Within GGA-PBEsol, Ag substituting for Cd in zinc-blende CdSe in F-43m (1 in 16) (remark: doubtful) is found to have a net spin moment of the cell of 0.019 μB and a largest spin moment on one atom of 0.002 μB.
Within PBE+D3(BJ), a vanadium-on-chromium substitution in chromic anhydride in Ama2 (12.5% V substitution) is found to have a net spin moment of the cell of 1.003 μB and a largest spin moment on one atom of 0.533 μB.
Within LDA, a sulfur-on-iodine substitution (SI) in AgO4I in I-42m (1 out of 4) (remark: doubtful) is found to have a net spin moment of the cell of 0.000 μB and a largest spin moment on one atom of 0.000 μB.
Within GGA-PBE, Cu substituting for Hf in HfO2 in P42/nmc (1 in 8) is found to have a net spin moment of the cell of 3 μB and a largest spin moment on one atom of 0.960 μB.
Within PBE+D3(BJ), a phosphorus-on-sulfur substitution (PS) (next to 3 W) in WMoS2Te2 in P3m1 (25% P substitution) (remark: doubtful) is found to have a net spin moment of the cell of 0.110 μB and a largest spin moment on one atom of 0.035 μB.
A neutral vacancy on the arsenic sublattice (VAs) (next to 4 Ga) in Ga2AlAs3 in P3m1 (simulation box of 24 atoms) was studied in revPBE (remark: doubtful: the moment doesn't fit the electron count, so bands are partly filled on this k-mesh), where its net spin moment of the cell equals 0.775 μB and its largest spin moment on one atom equals 0.052 μB.
A neutral vacancy on the magnesium sublattice (VMg) (site 1 of 3) in Mg3CdZn2O6 in Pm (simulation box of 24 atoms) was studied in GGA-PBE, where its net spin moment of the cell equals 1.999 μB and its largest spin moment on one atom equals 0.382 μB.
Within r²SCAN, Bi substituting for Si (site 2 of 3) in Si6GeC5 in P31m (5.56% Bi) is found to have a net spin moment of the cell of 0.925 μB and a largest spin moment on one atom of 0.147 μB.
A neutral Ag-on-Se antisite in Ag4SSe in Amm2 (24-atom cell) was studied in rSCAN (remark: doubtful), where its net spin moment of the cell equals 0.406 μB and its largest spin moment on one atom equals 0.028 μB.
Within GGA-PBEsol, a neutral vacancy on the zinc sublattice (VZn) in CaZnF4 in I41/a (simulation box of 24 atoms) is found to have a net spin moment of the cell of 2 μB and a largest spin moment on one atom of 0.170 μB.
A tin-on-arsenic substitution (SnAs) (next to 4 Ga) in Ga2AlPAs2 in P3m1 (1 out of 8) was studied in HSE06 (remark: doubtful), where its net spin moment of the cell equals 0.000 μB and its largest spin moment on one atom equals 0.000 μB.
Within PBE+U, a neutral fluorine interstitial (F_i) in LiMnF3 in P6322 (simulation box of 30 atoms) (remark: not the ground state) is found to have a net spin moment of the cell of 29 μB and a largest spin moment on one atom of 4.733 μB.
Within GGA-PBEsol, an arsenic-on-sulfur substitution (AsS) (site 1 of 2) in InPS4 in C2 (5% As doping, +0.75% biaxial strain in the (100) plane) is found to have a net spin moment of the cell of 1 μB and a largest spin moment on one atom of 0.276 μB.
A neutral Si vacancy in diamond cubic Si in Fd-3m (54-atom cell) was studied in GGA-PBEsol (remark: doubtful), where its net spin moment of the cell equals 0.248 μB and its largest spin moment on one atom equals 0.015 μB.
A tin-on-gallium substitution (SnGa) (site 1 of 3) in GaBN2 in P3m1 (1 out of 12) was studied in r²SCAN, where its net spin moment of the cell equals 1 μB and its largest spin moment on one atom equals 0.222 μB.
Within GGA-PBEsol, a neutral vacancy on the zinc sublattice (VZn) (site 1 of 4) in MgZn2O3 in Cm (simulation box of 36 atoms) is found to have a net spin moment of the cell of 2 μB and a largest spin moment on one atom of 0.249 μB.